First-principles data

[PBE+D3(BJ)] hafnium zirconium platinum sulfide (Hf2ZrPtS8) (P-1, triclinic): volume = 20.8 Å³/atom
[DFT (PBEsol)] PbSi5 (P3m1): volume = 22.7 Å³/atom
[DFT (PBEsol)] AlIn3P4 (P-43m): volume = 24.0 Å³/atom
[r2SCAN meta-GGA] Si3Ge (P-4m2): volume = 20.7 Å³/atom